Li3 Nb4 O12 V1 (P1) was studied in r2SCAN, where its net magnetic moment equals 0.10 μB per atom.
Within r2SCAN, Na2 O11 Sb4 (R-3c) is found to have a shear modulus of 75 GPa and a Young's modulus of 195 GPa.
The (213) surface of SrCu2SnSe4 (I-4) was studied in r2SCAN (remark: may be polar), where its surface energy equals 0.27 J/m².
Fe3 Ge1 Ni12 (Im-3m) was studied in r2SCAN, where its formation energy equals -0.14 eV per atom.
Sr7ZrSi6O21 (R-3) was studied in r2SCAN, where its net magnetic moment equals 0.00 μB per atom.
Within r2SCAN+rVV10, the (001) surface of TiSi2O6 (C2) is found to have a surface energy of 0.82 J/m².
Within r2SCAN, the (001) face of Ge2 Ru2 Sr1 (I4/mmm) is found to have a work function of 1.90 eV.
Ga1 Si1 Te1 (R-3m) was studied in r2SCAN+D4, where its formation energy equals -0.26 eV per atom.
The (102) face of lanthanum copper oxytelluride (P4/nmm) was studied in the study of adsorption in HSE06 (starting from r2SCAN's structures) (remark: at this coverage), where its adsorption energy of H by HSE06 equals 0.87 eV.
Within r2SCAN, Bi1 Nd1 O4 (C2/c) is found to have a bulk modulus of 132 GPa.
zinc-blende indium monophosphide was studied in r2SCAN, where its formation energy equals -0.38 eV per atom. As measured, InP (F-43m) has a formation enthalpy of -88.7 kJ/mol (298 K).
Within r2SCAN+rVV10, Ag4 Se5 Te1 (P-1) is found to have a density of 6.74 g/cm³, an energy above competing phases of 63 meV/atom and a cohesive energy of 2.90 eV/atom.
Ca1 In2 Se4 (R-3m) was studied in an optimally tuned hybrid (PBE-based, with a spin-orbit correction), where its computed excess of the least direct gap over the band gap, by the optimally tuned hybrid equals 0.00 eV.
Within derived from HSE06, and from a hydrogen-like model (on r2SCAN+rVV10's band mass), and from the study of a defect (r2SCAN+rVV10, against HSE06's band edges), a C_As center in As6 Ca5 Sn2 (Pbam) is found to have a formation energy of ionised C at the valence-band top of 3.08 eV.
Ca3Cu12MgSn16O48 (Fmm2) was studied in HSE06, where its density equals 6.62 g/cm³ and its energy above competing phases equals 38 meV/atom.
Within r2SCAN+rVV10, S1 Sb2 (P2₁/m) is found to have a density of 4.80 g/cm³, an energy above competing phases of 129 meV/atom, a cohesive energy of 2.94 eV/atom and a states at Fermi level of 0.03 per eV per atom.
Within DD-RSH-CAM, as a correction to r2SCAN+rVV10, the (010) surface of NaLa(CO3)2 (Pmc21) (remark: a learned potential puts a cut that couldn't be used 0.09 J/m² lower) is found to have an ionisation energy by DD-RSH-CAM of 8.60 eV and an electron affinity by DD-RSH-CAM of -0.65 eV.
The (112) face of Al2 La1 Pt2 (P4/nmm) was studied in r2SCAN, where its surface energy equals 1.22 J/m².
The (12-1) face of Ag2 Mn1 Ni1 O4 (P2/c) (on: cation) was studied in r2SCAN+U, where its adsorption energy of CO on a metal or metalloid ion equals -0.47 eV, its adsorption energy of H2O on a metal or metalloid ion equals -0.83 eV and its adsorption energy of CO on a metal or metalloid ion less that of H2O equals 0.36 eV.
Within r2SCAN+U, Li3 O24 P5 W4 (Cc) (remark: the magnetic order is undecided) is found to have a net magnetic moment of 0.11 μB per atom.
Within the study of a defect in DD-RSH-CAM (with r2SCAN's lattice and size correction), an In_Si center in olivine dimagnesium silicate is found to have a defect's donor level by DD-RSH-CAM, below the conduction-band bottom of 6.99 eV, a defect's acceptor level by DD-RSH-CAM, above the valence-band top of 3.39 eV and a defect's deepest level by DD-RSH-CAM, from the nearer band edge of 3.39 eV.
Within r2SCAN+rVV10, the (100) surface of LaSb3O9 (Cmcm) (remark: about 1.6 eV less on a face of like energy) is found to have a semilocal electron affinity of 5.28 eV and a semilocal ionisation energy of 7.79 eV.
C5 Mo1 Ti4 (I4/m) was studied in r2SCAN, where its bulk modulus equals 285 GPa.
Within r2SCANh, Ge1 Hf1 Ni1 (Pnma) is found to have a net magnetic moment of 0.00 μB per atom.